DFT results

formula  space group  case  functional  remark  result
ordered Mg₀.₅Cd₀.₅S₀.₅Te₀.₅  R3m  -  HISS  -  calculated direct band gap 1.972 eV
BaMgO₂ (barium magnesium oxide)  P4/nmm  -  DD-RSH-CAM  -  calculated direct band gap 5.722 eV
ordered InTeBr₀.₅I₀.₅  Cm  -  RS-DDH  -  calculated direct band gap 2.416 eV
SnGeSi₄  P3m1  P = 8 GPa  HSE06  -  calculated direct band gap 1.137 eV
MgCd₂S₂Se  I4̄m2  +2.4% biaxial (001) strain at constant perpendicular cell length  HSE06  -  calculated direct band gap 2.274 eV
Cs₂P₂SO₅  Imm2  -  HISS  -  calculated direct band gap 6.281 eV
ordered PtSe₀.₇₅S₁.₂₅  P3m1  -  sX-LDA  doubtful: the gap is so narrow that the bands may be crossed or inverted  calculated direct band gap 0.648 eV
CsZnAs (cesium zinc arsenide)  P4/nmm  -  HSE06  -  calculated direct band gap 0.514 eV
CaS₃ (calcium sulfide)  Aea2  -  PBE0  -  calculated direct band gap 2.590 eV
Cs₂PbF₆ (cesium lead fluoride)  P3̄m1  -  r2SCAN  -  calculated direct band gap 4.598 eV
InGa2P3  I-4m2  -2.4% biaxial strain in the (001) plane  DD-RSH-CAM  -  calculated direct band gap 2.111 eV
GeS₂  P3₁21  (0001)-plane biaxial strain: +0.75%  HSE06  -  calculated direct band gap 3.051 eV; elastic strain energy 0.489 meV per atom; average of the two in-plane principal stresses (tension taken as positive) 0.433 GPa
ordered Mg₀.₅Cd₀.₅Ga₂O₄  F4̄3m  at the lattice parameters of MgCdIn₄O₈  PBEsol  -  calculated direct band gap 1.229 eV
BaPb₂V₆O₁₈ (barium lead vanadium oxide)  C2  shear strain of +1.5% between the [001] and [010] directions  HISS  -  calculated direct band gap 4.759 eV; elastic strain energy 0.206 meV per atom; shear stress σs 0.307 GPa
B₂PAs  Pmc2₁  +2.4% biaxial (001) strain at constant perpendicular cell length  rSCAN  -  calculated direct band gap 1.210 eV
NaBaSF  P4/nmm  -  QSGW  -  calculated direct band gap 5.933 eV